NbF4 adsorbed on the Si-terminated NbSi2(10-12) surface; rev-vdW-DF2 (remark: some starts fell apart, so it may be short-lived); zero-point energy change on adsorption: 0.03 eV; net Bader charge on the adsorbate: -0.65 e; work function change on adsorption (one adsorbate per 1.53 nm²): 0.24 eV; highest harmonic wavenumber of the adsorbate: 664 cm-1
W on Ga's site with added H near the interface of amorphous SiO2 on amorphous InGaZnO4 (model 2), 6.8 Å into the amorphous InGaZnO4 from interface 1; r²SCAN (remark: one site in one model; includes a wider rearrangement of the stack; an unsure charge correction; not checked against measurements); binding energy (positive if bound) relative to a free H atom (Fermi level at the VBM of amorphous InGaZnO4): 5.08 eV; binding energy (positive if bound) relative to a free H atom (Fermi level at mid-gap of amorphous InGaZnO4): 4.32 eV; binding energy (positive if bound) relative to a free H atom (Fermi level at the CBM of amorphous InGaZnO4): 3.57 eV
amorphous Ga2O3, O atom (bonded to 3 Ga; 3.90 Å from the defect) at an O vacancy (charge +2; the missing O was bonded to 3 Ga; nearest metals Ga at 2.1 Å, Ga at 2.1 Å, Ga at 2.3 Å, Ga at 2.7 Å and Ga at 3.1 Å); LAK on r2SCAN geometries (remark: such values missed their lab check; a learned potential made the glass); quadrupole coupling C_Q of ¹⁷O: 5.13 MHz
the reaction Al(CH3)2* + TiI4* → Al(CH3)2I* + TiI3* on Al-terminated Al3Ti(110); r2SCAN+rVV10//rev-vdW-DF2 (remark: this method puts whole depositions too far uphill; may include the slab's own magnetism; an adsorbate has partly split); reaction energy (each species adsorbed separately): 0.05 eV
near-interfacial V_O in an amorphous Al2O3/InGaZnO4 bilayer, both layers amorphous, 6.4 Å into the amorphous InGaZnO4 from interface 1, total charge 0, reaction: the O vacancy + H2 → 2 H on its cations; r2SCAN+rVV10 + transition-state theory with a kT/h prefactor (remark: one path at one site in one model; an end point may not be fully relaxed; more than one step, with one saddle converged; not checked against measurements); log10 of the zero-point-corrected forward rate per second (at 125 °C): -4.9; log10 of the zero-point-corrected forward rate per second (at 400 °C): 2.6
gas-phase reaction Ag(hfac) + H2O → Ag(OH) + Hhfac, hfac: hexafluoroacetylacetonato; r2SCAN-D4//PBE0-D3(BJ) (remark: not checked against measurements); reaction enthalpy at 298 K: 117.6 kJ/mol
the aqueous cleavage of the Si-N bond of Si(OSiH3)2(NH2)-NHSiH3 (a cluster model of silicon oxynitride) by HF2⁻, 3 further explicit waters, etchant at 1 mol/L, associative path; LC-ωPBE-D3(BJ)/SMD//B3LYP-D4 (remark: this method missed its lab check); Gibbs energy of the reactant complex relative to the separated reactants (25 °C): 32.5 kJ/mol; Gibbs energy of the first transition state relative to the separated reactants (Si-F forms, 25 °C): 42.8 kJ/mol; Gibbs energy of the first intermediate relative to the separated reactants (adduct, 25 °C): -18.5 kJ/mol; Gibbs energy of the second transition state relative to the separated reactants (Si-F forms, 25 °C): 16.7 kJ/mol; Gibbs energy of the second intermediate relative to the separated reactants (adduct, 25 °C): -19.7 kJ/mol; Gibbs energy of the third transition state relative to the separated reactants (H transfer, 25 °C): 9.3 kJ/mol
an adlayer of (CH3)3CN on Mo(110), 1.75 nm² cell; r2SCAN+rVV10//rev-vdW-DF2 (remark: not checked against measurements; the surface itself rearranges; a forced packing, past saturation); mean formation energy per adsorbate (4.6 per nm², against CH4(g), NH3(g) and H2(g)): 2.12 eV; mean formation energy per adsorbate (5.1 per nm², against CH4(g), NH3(g) and H2(g)): 2.73 eV
SiO adsorbed on Si-terminated C54-TiSi2(111); optB88-vdW//rev-vdW-DF2 (remark: the same calculation in rev-vdW-DF2 missed its lab check); adsorption energy (negative if bound): -2.22 eV; formation energy (against H2O(g), SiH4(g) and H2(g)): -0.99 eV
gaseous Hacnac, name: 4-methylamino-3-penten-2-one; ωB97M-V//ωB97X-D3(BJ) (remark: not checked against measurements; more diffuse functions might bind the anion more; the ion is at best metastable); anion vertical detachment energy: 0.06 eV
rutile O2Sn, complex formed by a Ga-on-Sn substitution and an interstitial H atom (Ga_Sn–H_i), in its lowest form at each charge; r²SCAN (remark: not checked against measurements); relaxation volume (charge 0): -2.5 Å³; slope of the formation energy with tensile biaxial strain in the (001) plane (charge 0): 2 meV/%; slope of the formation energy with tensile strain under uniaxial stress along [100] (charge 0, minimum over orientations): -23 meV/%; slope of the formation energy with tensile strain under uniaxial stress along [100] (charge 0, maximum over orientations): 24 meV/%
bare RuAl(110), surface Ru atom (bonded to 6 Al and 4 Ru, and to 2 C of the adsorbate; 0.2 Å above the adsorbate-free surface's top heavy atom) beside intact adsorbed hexafluoroacetylacetone (enol), coverage 1.00 per nm²; PBEsol ΔSCF on r2SCAN+rVV10 geometries (remark: its lab check passed, but had no case like this); core-level Ru 3d5/2 binding-energy shift (relative to the substrate's own line): 0.30 eV
bare Cu(111), Zn atom (in ClZn; bonded to Cl, and to 3 Cu of the surface) of reacted ZnCl2 (split into ClZn (on Cu) and Cl (on Cu)), coverage 1.14 per nm²; PBEsol ΔSCF on r2SCAN+rVV10 geometries (remark: not checked against measurements; other products may be lower); core-level Zn 2p3/2 binding-energy shift (relative to Zn bonded to 2 Cl in gaseous ZnCl2, after adding the adsorbate-free surface's work function): -4.34 eV
clean Si(001)-(2×1), reaction SiH3CH3(g) → SiH3* + CH3* (dissociative adsorption; the two halves go to the two atoms of one dimer) at whichever two nearby dimer atoms give the lowest path (bare Si and bare Si), 2.36 nm² cell; RPBE//r2SCAN+rVV10 (remark: r2SCAN+rVV10 missed its lab check on barriers); activation barrier (from the adsorbed state): 1.31 eV; transition-state energy (relative to the separated reactants): 1.38 eV; reverse barrier: 3.01 eV; overall barrier (largest rise from any state to a later one): 1.38 eV
wurtzite GaN, Pt-on-Ga substitution (Pt_Ga), net spin 3 μB at charge 0 and 2 μB at charge -1; HSE06; transition level above valence band (0/-1): 2.38 eV; transition level below conduction band (0/-1): 0.83 eV
Σ57 (871)[-111] symmetric tilt grain boundary in bcc Ta; PBEsol + SOC + Landauer transport (remark: the same calculation in r2SCAN missed its lab check); specific resistance: 0.437 fΩ m²; mean electron reflection probability: 43.4 %; Landauer conductance per area: 0.9918 ×10¹⁵ S/m²